Simulation summary

Measurements on Na3PS4 (cubic, I-43m) find a density of 2.2 g/cm³ (approximate value). When Na3PS4 (sodium thiophosphate) (P-43m, no. 215) is calculated with r2SCAN+rVV10, the density ρ is 1.23 g/cm^3, the E_hull (compound itself excluded from the hull) is 95 meV atom⁻¹ and the cohesive energy of the solid is 3.37 eV atom⁻¹.